Calculated properties

## Al2Si2O7 (C2/c, no. 15)
r2SCAN + spin-orbit coupling results
valence spin splitting: 0.00 meV
valence spin splitting coefficient α: 0.00 eV Å
conduction spin splitting: 0.00 meV
conduction spin splitting coefficient α: 0.00 eV Å

## lithium tetrafluoroantimonate (P213, no. 198)
r2SCAN + spin-orbit coupling results
valence spin splitting: 18 meV
conduction spin splitting: 23 meV

## PbInClF2 (P21/m, no. 11)
r2SCAN + spin-orbit coupling results
valence spin splitting: 0.00 meV
valence spin splitting coefficient α: 0.00 eV Å
conduction spin splitting: 0.00 meV
conduction spin splitting coefficient α: 0.00 eV Å

## magnesium dimolybdate (P21/c, no. 14)
r2SCAN + spin-orbit coupling results
valence spin splitting: 0.00 meV
valence spin splitting coefficient α: 0.00 eV Å
conduction spin splitting: 0.00 meV
conduction spin splitting coefficient α: 0.00 eV Å

## Rb2Sr(SeO4)2 (R-3m, no. 166)
r2SCAN + spin-orbit coupling results
valence spin splitting: 0.00 meV
valence spin splitting coefficient α: 0.00 eV Å
conduction spin splitting: 0.00 meV
conduction spin splitting coefficient α: 0.00 eV Å

## C5H7N5O2S (P21/c, no. 14)
r2SCAN + spin-orbit coupling results
valence spin splitting: 0.00 meV
valence spin splitting coefficient α: 0.00 eV Å
conduction spin splitting: 0.00 meV
conduction spin splitting coefficient α: 0.00 eV Å

## BaLaReN4 (P21/m, no. 11)
r2SCAN + spin-orbit coupling results
valence spin splitting: 0.00 meV
valence spin splitting coefficient α: 0.00 eV Å
conduction spin splitting: 0.00 meV
conduction spin splitting coefficient α: 0.00 eV Å

## C16H19OP (Pc, no. 7)
r2SCAN + spin-orbit coupling results
valence spin splitting: 0.00 meV
conduction spin splitting: 0.00 meV

## BaLuCuTe2Se (Cmcm)
r2SCAN + spin-orbit coupling results
valence spin splitting: 0.00 meV
valence spin splitting coefficient α: 0.00 eV Å
conduction spin splitting: 0.00 meV
conduction spin splitting coefficient α: 0.00 eV Å

## ordered Ba0.25Sr0.75F2 (Pm-3m, no. 221)
r2SCAN + spin-orbit coupling results
valence spin splitting: 0.00 meV
valence spin splitting coefficient α: 0.00 eV Å
conduction spin splitting: 0.00 meV
conduction spin splitting coefficient α: 0.00 eV Å

## TlYIn2O6 (R3, no. 146)
r2SCAN + spin-orbit coupling results
valence spin splitting: 17 meV
conduction spin splitting: 0.00 meV
conduction spin splitting coefficient α: 0.05 eV Å

## Rb2KAu3As2 (R-3m, no. 166)
r2SCAN + spin-orbit coupling results
valence spin splitting: 0.00 meV
valence spin splitting coefficient α: 0.00 eV Å
conduction spin splitting: 0.00 meV
conduction spin splitting coefficient α: 0.00 eV Å